iron vanadate [Cc]
functional: r²SCANh
computed least direct gap: 2.66 eV
density: 4.57 g/cm³
energy above competing phases: 66 meV/atom
measured: FeVO4 (P-1): optical gap = 2.1 eV; FeVO4 (phase not stated): density = 3.65 g/cm³ (crystalline phase)

Mn13O16(PO4)2 [I4122]
functional: HSE06
volume: 10.6 Å³ per atom

MnCo3 [Immm], (0 1 1) surface plane
functional: r2SCAN
surface energy: 2.52 J/m²

Sr3CaAl2Ru2O12 [P42/nnm]
functional: r2SCAN
energy of formation: -2.60 eV per atom

Mn8CuAl3B8 [P2/m], double counting: fixed, bands: r2scan, kelvin: 600
functional: r²SCAN+DMFT at 600 K with a fixed double counting, paramagnetic
paramagnet's gap by DMFT: 0.0 eV
paramagnet's largest lasting local moment along one axis by DMFT: 0.43 μB
largest instantaneous local moment along one axis by DMFT: 1.92 μB

Hg3Cd2Te5 [P63mc]
functional: r²SCAN+rVV10
density: 7.00 g/cm³
energy above competing phases: 7 meV/atom
cohesive energy: 2.04 eV/atom

NiIn4C2 [P-3], no spin
functional: r2SCAN
density: 6.73 g/cm³
cohesive energy: 4.26 eV/atom
states at Fermi level: 0.294 per eV per atom

Fe3NiGe4 [R3]
functional: r2SCAN
largest atomic moment: 2.17 μB
magnetisation: 0.23 T
size of the spin polarisation at Fermi level: 17 %
lead of parallel spins over the best other order: -23 meV per magnetic atom